DFT results

compound	case	method	length of the new Si-F bond in the product [Å]
H-terminated Si(100)-(2×1) (one H per dimer atom)	etch step (*Si)2(*SiH)Si• + HF(g) → (*Si)2(*SiH)SiF + H(g) (the dangling bond taking F from HF), 1.18 nm² slab model	r2SCAN+rVV10	1.62